DFT results

[DFT-r2SCAN] rorisite (CaClF) [P4/nmm], anion: Cl, start: crystal: energy of hydrolysis to HCl = 0.52 eV per H₂O